Calculated properties

DFT (r2SCAN) predicts that InAl4AsPSb3 (Cm) has an E_mix (ref. InAl₄As₂Sb₃ and InAl₄P₂Sb₃, both Cm) of 0.410 meV/atom.